DFT results

## titanium tantalum niobium oxide Ti2TaNbO8 (Immm)
MS2 results
remark: doubtful
density of states within about 0.4 eV of the Fermi energy: 0.383 states/eV per atom
spin polarization near the Fermi level: 52.61 %